formula; space group; case; theory; volume per atom [Å^3/atom]
Ru3Zn; P-6m2; -1% biaxial strain in the (10-10) plane; PET-OMat-S (machine-learned potential); 14
Y2ScInN4; Cmmm, No. 65; under 8 GPa; PET-MAD-S 1.6+D3(BJ) (machine-learned potential); 13
Mo2AlC; R-3m, No. 166; -; PET-OMat-S (machine-learned potential); 14
InZn; Fd-3m, No. 227; -; PBEsol; 21